mBJ run on YSc2In2N5 (R3m), +3% biaxial strain in the (0001) plane finished: electron effective mass = 0.76 m_e
SCAN run on CdMg4O5 (I-4m2) finished: electron effective mass = 0.40 m_e
GGA-PBEsol run on HfSn3O8 (C222), -2.25% biaxial strain in the (001) plane finished: electron effective mass = 0.32 m_e
GGA-PBEsol run on MgZn3S2Se2 (P3m1), at 2 GPa finished: electron effective mass = 0.15 m_e
GFN1-xTB (tight binding) run on W3MoSe8 (Pmm2), +3% biaxial strain in the (010) plane finished: electron effective mass = 0.86 m_e
GGA-PBE run on WTeMo2O12 (I4mm), +3% biaxial strain in the (001) plane finished: electron effective mass = 0.35 m_e
PBE+U run on Ge2ZrTiO6 (Fm-3m) finished: electron effective mass = 0.29 m_e
GGA-PBE run on Ba3Ti2PbO9 (Amm2), at 16 GPa finished: electron effective mass = 0.50 m_e